First-principles data

Q: What does PBE give for LaRh2B2C [I4/mmm] (on the lattice of LaNi2B2C)?
A: The density of states within about 0.2 eV of the Fermi level is 0.324 states/eV per atom.

Task: estimate the PBEsol result for K4H3Cl [Pm-3m].
Answer: mean electron effective mass 0.52 electron masses